Crystal & Space group & Case & Functional & Remark & Result \\
\hline
wurtzite AlN & P63mc & Mg on Al's site next to a vacancy of Al, charge 0, spin 1, about Cs symmetry, nucleus: N with 2 Al at 1.85 Å and 1 Mg at 2.02 Å, 3.5 Å from the atom with the most spin & PBEsol on HSE06 geometries & the ground state is unsure; may be spin-contaminated & isotropic ¹⁴N hyperfine coupling a -5.77 MHz; axial ¹⁴N hyperfine coupling b (A∥ = a + 2b) -13.1 MHz; quadrupole coupling eQVzz/h of ¹⁴N 6.54 MHz; net spin on the atom (in its Voronoi cell) -0.574 electrons \\
HZO (HfZrO4) & Pc & N_O-Sc_Hf, polar orthorhombic phase, Hf and Zr in alternate (001) planes, charge +3, spin 1/2, on the O site with 2 Hf and 1 Zr at a mean 2.11 Å, about C1 symmetry, nucleus: N with 2 O at 1.34 to 1.35 Å, 1 Sc at 2.29 Å and 1 Hf at 2.30 Å, part of the defect and with the most spin & hybrid DFT (HSE06) & - & isotropic ¹⁴N hyperfine coupling a 33.0 MHz; axial ¹⁴N hyperfine coupling b (A∥ = a + 2b) 35.1 MHz; quadrupole coupling eQVzz/h of ¹⁴N 4.62 MHz; field-gradient asymmetry η 0.31; net spin on the atom (in its Voronoi cell) 0.573 electrons; net s spin on the atom (in its PAW sphere) 0.019 electrons \\
beta-silicon nitride & P6_3/m & Ge_Si-Mg_Si, charge -1, spin 1/2, about Cs symmetry, nucleus: N with 1 Si at 1.73 Å, 1 Ge at 1.82 Å and 1 Mg at 2.00 Å, with the most spin & DD-PBE0 on HSE06 geometries & - & isotropic ¹⁴N hyperfine coupling a 24.9 MHz; axial ¹⁴N hyperfine coupling b (A∥ = a + 2b) 37.1 MHz; net spin on the atom (in its Voronoi cell) 0.769 electrons \\
hexagonal boron nitride & - & Be_B-Si_B, at the measured lattice, charge +1, spin 1/2, about C1 symmetry, nucleus: N with 3 B at 1.43 to 1.46 Å, 2.44 Å from the atom with the most spin & hybrid DFT (HSE06) & - & isotropic ¹⁴N hyperfine coupling a 1.88 MHz; axial ¹⁴N hyperfine coupling b (A∥ = a + 2b) 2.59 MHz; quadrupole coupling eQVzz/h of ¹⁴N -0.51 MHz; field-gradient asymmetry η 0.58; net spin on the atom (in its Voronoi cell) 0.050 electrons; net s spin on the atom (in its PAW sphere) 0.001 electrons \\
sinoite (disilicon dinitride oxide) & - & N_O-N_O, charge +1, spin 1/2, about Cs symmetry, nucleus: N with 3 Si at 1.70 to 1.73 Å, 2.75 Å from the atom with the most spin, mean of 2 alike & hybrid DFT (HSE06) & - & isotropic ¹⁴N hyperfine coupling a 2.68 MHz; axial ¹⁴N hyperfine coupling b (A∥ = a + 2b) 0.94 MHz; quadrupole coupling eQVzz/h of ¹⁴N -2.32 MHz; field-gradient asymmetry η 0.06; net spin on the atom (in its Voronoi cell) 0.014 electrons; net s spin on the atom (in its PAW sphere) 0.001 electrons \\
wurtzite GaN & P63mc & Sc on Ga's site next to interstitial F, charge 0, spin 1/2, about Cs symmetry, nucleus: N with 4 Ga at 1.93 to 1.96 Å, 2.77 Å from the atom with the most spin & hybrid DFT (HSE06) & this charge is never the stable one & isotropic ¹⁴N hyperfine coupling a 13.3 MHz; axial ¹⁴N hyperfine coupling b (A∥ = a + 2b) 3.99 MHz; quadrupole coupling eQVzz/h of ¹⁴N 0.23 MHz; field-gradient asymmetry η 0.09; net spin on the atom (in its Voronoi cell) 0.073 electrons; net s spin on the atom (in its PAW sphere) 0.005 electrons \\
theta-aluminum oxide & - & N_O-H_i, charge -1, spin 1/2, on the O site with 3 Al at a mean 1.83 Å, about Cs symmetry, nucleus: N with 1 H at 1.09 Å and 3 Al at 1.80 to 1.91 Å, part of the defect, 1.09 Å from the atom with the most spin & r²SCAN on HSE06 geometries & this charge is never the stable one; in a test radical the isotropic part was over 25% off the all-electron value & isotropic ¹⁴N hyperfine coupling a 52.8 MHz; axial ¹⁴N hyperfine coupling b (A∥ = a + 2b) 6.43 MHz \\